First-principles data

With harmonic transition-state theory on optB88-vdW//rev-vdW-DF2, we obtain for the bond scission of adsorbed CH3C(C)CH3 that gives CH3C(C)CH2* and H* on ruthenium (0001) (remark: the same calculation in rev-vdW-DF2 missed its lab check on barriers) a log10 of the rate constant of the forward reaction in s⁻¹ at 200 °C of 5.2, a log10 of the rate constant of the forward reaction in s⁻¹ at 300 °C of 6.5, a log10 of the rate constant of the forward reaction in s⁻¹ at 400 °C of 7.5 and a log10 of the reverse rate coefficient in s⁻¹ per surface site at 300 °C, for unit coverages of the reacting species of 4.9.
Calculations on the reaction CH3C(O)2CHC(CH)O* → CH3C(O)2CHC(C)O* + H* on Mo(110) with harmonic transition-state theory on RPBE//rev-vdW-DF2 yield a log10 of the rate constant of the forward reaction in s⁻¹ at 200 °C of 3.6, a log10 of the rate constant of the forward reaction in s⁻¹ at 300 °C of 5.3, a log10 of the rate constant of the forward reaction in s⁻¹ at 400 °C of 6.5 and a log10 of the reverse rate coefficient in s⁻¹ per surface site at 300 °C, for unit coverages of the reacting species of 2.4.
With harmonic transition-state theory on RPBE//rev-vdW-DF2, we obtain for the dissociation of adsorbed BN into adsorbed B and N on Ir(111) a log10 of the rate constant of the forward reaction in s⁻¹ at 200 °C of 1.7, a log10 of the rate constant of the forward reaction in s⁻¹ at 300 °C of 3.7, a log10 of the rate constant of the forward reaction in s⁻¹ at 400 °C of 5.0 and a log10 of the reverse rate coefficient in s⁻¹ per surface site at 300 °C, for unit coverages of the reacting species of 0.9.
With harmonic transition-state theory on rev-vdW-DF2, we obtain for the reaction Rh(CH2CHCH2)(CO)2* → Rh(CO)2* + CH2CHCH2* on Rh(211) (remark: this method missed its lab check on barriers; an earlier saddle may be higher) a log10 of the rate constant of the forward reaction in s⁻¹ at 200 °C of 12.7, a log10 of the rate constant of the forward reaction in s⁻¹ at 300 °C of 12.9, a log10 of the rate constant of the forward reaction in s⁻¹ at 400 °C of 12.9, a log10 of the reverse rate coefficient in s⁻¹ per surface site at 300 °C, for unit coverages of the reacting species of 9.0 and a log10 of the reactive sticking probability at 300 °C of 0.0.